Simulation summary

Pca2₁ HfO2 with 12.5% Nd on cation sites, compensated by vacancies on 3.12% of O sites, 0 GPa, one Hf28Nd4O62 quasirandom supercell, spatially uniform +P to −P switching, cross-plane oxygen motion through Pbcm
functional: r2SCAN
remark: the same calculation in r2SCAN+rVV10 missed its lab check; the polar phase is strongly distorted; includes an atom's hop to another site; real films switch at far lower fields
intrinsic coercive field from max. dE/dP along the path, forward switching: 16.8 MV/cm
backward-switching intrinsic Ec, from the steepest gradient of the energy–polarization path: 18.4 MV/cm